First-principles data

Compound, Case, Theory, Remark, Mean phonon-defect scattering rate (2 THz) [ns⁻¹], Mean phonon-defect scattering rate (3 THz) [ns⁻¹], Mean phonon-defect scattering rate (4 THz) [ns⁻¹], Mean phonon-defect scattering rate (6 THz) [ns⁻¹], Mean phonon-defect scattering rate (8 THz) [ns⁻¹], Mean phonon-defect scattering rate (12 THz) [ns⁻¹]
4H-silicon carbide, "Mg at an interstitial site (Mg_i), 4H polytype, charge +2, no free-carrier scattering, 1e20 defects/cm³", r2SCAN + T-matrix and Boltzmann transport, this method missed its lab check on dopants that give free carriers; the defect's scattering is probably a little low, 0.11, 0.58, 2.0, 14, 110, 160